| crystal | space group | system | functional | remark | result |
|---|---|---|---|---|---|
| Ga2SeS | P3m1 | sheet, 2 layers | PBE+D3 | - | orientationally averaged effective hole mass (harmonic average) 3.425 m_0 |
| SnO2 | P63mc | sheet, 2 layers | GLLB-SC | doubtful | orientationally averaged effective hole mass (harmonic average) 5.888 m_0 |
| tetragonal ordered Ga$_{0.8}$Al$_{0.2}$P | #119 | - | PBE+D3(BJ) | - | orientationally averaged effective hole mass (harmonic average) 0.237 m_0 |
| triclinic MnSb$_{2}$F$_{12}$ | #2 | ultrathin sheet, 1L nanosheet | LDA | doubtful | orientationally averaged effective hole mass (harmonic average) 3.390 m_0 |
| monoclinic B$_{12}$P$_{6}$As$_{3}$Bi$_{2}$Sb | #6 | - | r2SCAN | doubtful | orientationally averaged effective hole mass (harmonic average) 0.259 m_0 |
| orthorhombic ordered Rb$_{0.5}$Na$_{0.5}$O | #59 | - | r2SCAN | doubtful | orientationally averaged effective hole mass (harmonic average) 4.138 m_0 |
| monoclinic Sn$_{5}$MgO$_{6}$ | #8 | - | r2SCAN+rVV10 | - | orientationally averaged effective hole mass (harmonic average) 0.824 m_0 |
| orthorhombic tin(II) oxide | #31 | ultrathin sheet, thickness of 3 layers | LDA | doubtful: this method may have relaxed the cell to another structure than the given one | orientationally averaged effective hole mass (harmonic average) 2.792 m_0 |
| YSc2AlN4 | Cmmm | - | TPSS | doubtful: the gap is so narrow that the bands may be inverted | orientationally averaged effective hole mass (harmonic average) 0.359 m_0 |
| rhombohedral ordered AlTe$_{0.5}$Se$_{0.5}$ | #160 | - | PBE+D3(BJ) | - | orientationally averaged effective hole mass (harmonic average) 0.325 m_0 |
| orthorhombic ordered In$_{0.5}$Ga$_{0.5}$S | #31 | - | PBEsol | - | orientationally averaged effective hole mass (harmonic average) 0.449 m_0; Hill-averaged shear modulus G$_{H}$ 25.25 GPa; aggregate Young's modulus Y (VRH) 61.21 GPa; Γ-point frequency of the computational cell's topmost phonon branch 356.7 cm-1; formation energy referenced to the Pnnm phases of InS and GaS 9.002 meV atom⁻¹; Hill-averaged Poisson ratio 0.212 |
| triclinic ordered Li$_{2}$GeSe$_{2.5}$S$_{0.5}$ | #1 | - | PBEsol | doubtful | orientationally averaged effective hole mass (harmonic average) 0.608 m_0 |
| monoclinic ordered Zn$_{0.5}$Cd$_{0.5}$Al$_{2}$Se$_{4}$ | #5 | - | PBEsol+D3 | doubtful | orientationally averaged effective hole mass (harmonic average) 0.380 m_0 |
| rhombohedral Hf$_{3}$SSe$_{5}$ | #146 | ultrathin sheet, thickness of 2 layers | rSCAN | - | orientationally averaged effective hole mass (harmonic average) 0.212 m_0 |
| orthorhombic ordered CdS$_{0.125}$Se$_{0.125}$Te$_{0.75}$ | #25 | - | r2SCAN | - | orientationally averaged effective hole mass (harmonic average) 0.224 m_0 |
| monoclinic CdCaCl$_{4}$ | #12 | - | r2SCAN+D3(BJ) | doubtful | orientationally averaged effective hole mass (harmonic average) 1.554 m_0 |